Simulation summary

compound  symmetry  case  method  result
Al3InSb2Bi2  Fmm2  -  r2SCAN meta-GGA  formation energy -0.13 eV per atom
NiAu3  P4/mmm  -4.5% (001) biaxial strain  rev-vdW-DF2  density of states within about 0.2 eV of the Fermi level 0.625 states/eV per atom; mean Fermi velocity 5.131 10⁵ m/s